Calculated properties

In2AlP2As [P3m1], (11-20) surface, 8.3 Å film | revTPSS (remark: doubtful: it includes the strain energy of another functional's geometry) | surface energy: 0.55 J/m²
(10-11) rhombohedral Ni-Au compound Ni3Au2 surface [No. 166], 9.4 Å slab | SevenNet-0 (machine-learned potential) | surface energy: 0.99 J/m²
tetragonal strontium tin phosphide (SrSnP) [No. 129], (100) slab, 10.8 Å slab | PW91 (remark: doubtful: it includes the strain energy of another functional's geometry) | surface energy: 0.72 J/m²
(101) tetragonal titanium diantimonide surface [No. 140], 4.4 Å slab | r2SCAN meta-GGA (remark: doubtful: it includes the strain energy of another functional's geometry) | surface energy: 0.91 J/m²
(110) cubic aluminum monophosphide surface, 9.7 Å slab | DFT (PBE) | surface energy: 0.90 J/m²
rhombohedral lead cadmium telluride (PbCdTe2) [No. 166], (11-20) slab, 9.0 Å slab | RPBE (remark: doubtful: it includes the strain energy of another functional's geometry) | surface energy: 0.09 J/m²
(110) cubic gallium monoarsenide surface, 16.1 Å slab | r2SCAN meta-GGA | surface energy: 0.72 J/m²; vs expt.: surface energy = 0.76 J/m² (single crystal, (110) face, double cantilever beam)
rhombohedral lithium iridium rhenium oxide (Li2IrReO6) [No. 148], (11-20) slab, 7.7 Å slab | DFT (PBE) | surface energy: 1.20 J/m²
HgZn2Te3 [P3m1], (11-20) surface, 4.4 Å film | DFT (PBEsol) | surface energy: 0.21 J/m²
rock-salt MnO [Fm-3m], (001) surface, 13.0 Å film | vdW-DF-C09 (remark: not the ground state; doubtful: it includes the strain energy of another functional's geometry) | surface energy: 1.02 J/m²
monoclinic lanthanum lutetium oxide (La3LuO6) [No. 8], (010) slab, 7.7 Å slab | r2SCAN+D3(BJ) (remark: doubtful: it includes the strain energy of another functional's geometry) | surface energy: 1.22 J/m²
(001) cubic aluminium surface [No. 225], 16.1 Å slab | r2SCAN meta-GGA | surface energy: 1.14 J/m²; vs expt.: Al (Fm-3m): mean surface energy = 1.08 J/m² (solid at melting point)
Ga3AlP2As2 [R3m], (11-20) surface, 3.9 Å film | DFT-LDA (remark: doubtful: it includes the strain energy of another functional's geometry) | surface energy: 0.74 J/m²
(11-20) hexagonal ordered Ta0.5Nb0.5N surface [No. 187], 5.9 Å slab | r2SCAN+SOC (remark: doubtful: it includes the strain energy of another functional's geometry) | surface energy: 2.78 J/m²
(11-20) trigonal Ir-Pt-Al compound IrPtAl3 surface [No. 156], 4.2 Å slab | WC (remark: doubtful: it includes the strain energy of another functional's geometry) | surface energy: 1.80 J/m²
orthorhombic niobium vanadium nitride (Nb3V2N5) [No. 38], (010) slab, 14.3 Å slab | PET-OMAD-S (machine-learned potential) | surface energy: 3.00 J/m²
(100) orthorhombic ordered PdGe0.5Si0.5 surface [No. 31], 5.2 Å slab | DFT (PBEsol) | surface energy: 1.40 J/m²
(10-10) hexagonal Hf3Sb2S3 surface [No. 189], 12.5 Å slab | vdW-DF-cx (remark: doubtful: it includes the strain energy of another functional's geometry) | surface energy: 1.37 J/m²
(001) orthorhombic MoGeSi surface [No. 63], 4.6 Å slab | DFT (PBE) | surface energy: 1.81 J/m²
tetragonal lutetium titanium nitride (LuTiN2) [No. 123], (110) slab, 6.7 Å slab | MACE-MPA-0 (machine-learned potential) | surface energy: 1.16 J/m²
orthorhombic tantalum niobium carbide (Ta2NbC3) [No. 71], (010) slab, 4.5 Å slab | DFT (PBE) | surface energy: 1.66 J/m²
(001) rock-salt hafnium(IV) carbide surface, 7.0 Å slab | DFT (PBEsol) | surface energy: 2.00 J/m²; vs expt.: HfC (phase not stated): mean surface energy = 2.13 J/m² (1723 K, multiphase equilibrium)
(010) orthorhombic W-Nb compound WNb surface [No. 65], 9.1 Å slab | DFT (PBE) | surface energy: 2.64 J/m²
cubic manganese germanide (Mn3Ge) [No. 221], (111) slab, 8.3 Å slab | DFT (PBEsol) | surface energy: 2.11 J/m²
Ga4AlAs5 [R3m], (11-20) surface, 8.1 Å film | optB88-vdW (remark: doubtful: it includes the strain energy of another functional's geometry) | surface energy: 0.75 J/m²
(11-20) trigonal In2CO surface [No. 156], 3.7 Å slab | MACE-MPA-0 (machine-learned potential) | surface energy: 0.78 J/m²
rhombohedral rubidium hexafluoroarsenate(V) [No. 148], (11-20) slab, 11.4 Å slab | DFT (PBEsol) | surface energy: 0.07 J/m²
(001) monoclinic ordered Hf0.5Ti0.5O2 surface [No. 4], 15.1 Å slab | DFT (PBEsol) | surface energy: 2.58 J/m²
Hf3CN2 [I4/mmm], (110) surface, 9.2 Å film | PET-OMAD-S (machine-learned potential) | surface energy: 1.57 J/m²
RbAlO2 [Pna21], (100) surface, 8.5 Å film | DFT (PBE) | surface energy: 0.65 J/m²
(100) orthorhombic Zn3S2Se surface [No. 44], 3.9 Å slab | DFT (PBEsol) | surface energy: 0.40 J/m²
(100) tetragonal caesium superoxide surface [No. 139], 8.9 Å slab | PBE+D3 | surface energy: 0.30 J/m²